Formula, Symmetry, System, Method, Mean distance to the nearest neighbour [Å], Shortest distance from Sc to its first shell of neighbours [Å], Longest distance from Sc to its first shell of neighbours [Å]
La2YScO6, P-6m2, "-3% uniaxial strain along [0001], other dimensions held", HSE06, 2.228, 2.180, 2.180